DFT results

r²SCAN+rVV10 gives a surface Ir atom (bonded to H and 9 Ir, and to Si of the adsorbate; 0.2 Å above the adsorbate-free surface's top heavy atom; one of 2 alike) beside reacted SiH3 (split into SiH (on Ir) and 2 × H (on Ir)) on clean Ir(111) (coverage 0.98 per nm²) (remark: other products may be lower) a bond length Ir-H of 1.60 Å, a shortest bond length Ir-Ir of 2.67 Å, a longest bond length Ir-Ir of 2.88 Å and a bond length Ir-Si (to the adsorbate) of 2.33 Å.